Task: estimate the vdW-DF-cx result for Hf3ZrPb8 (Cm) (remark: doubtful: it includes the strain energy of another functional's geometry).
Answer: ZrPb₂–HfPb₂ mixing energy (Cmcm endmembers as reference) 0.148 meV/atom